Calculated properties

| crystal | symmetry | functional | film extinction coefficient at 193 nm | index of refraction of the film at 193 nm |
|---|---|---|---|---|
| monoclinic GaNbO4 (gallium niobate) | C2/m, No. 12 | r2SCAN with the gap of HSE06, with independent particles | 0.87 | 2.86 |
| stibiotantalite (TaSbO4) | - | r2SCAN+rVV10 with the gap of HSE06, with independent particles | 1.45 | 2.49 |